DFT results

BaSnHgO2Cl2 in Cm
functional: DD-r²SCANH
calculated minimum direct band gap: 4.412 eV

ordered Ga0.2Al0.8As in No. 119
functional: r²SCAN
calculated minimum direct band gap: 1.824 eV

CsYS2O8 in P-3m1, on the lattice of CsScS2O8
functional: HSE
calculated minimum direct band gap: 7.053 eV

CaSnCl4 in C2/m
functional: HSE
calculated minimum direct band gap: 3.945 eV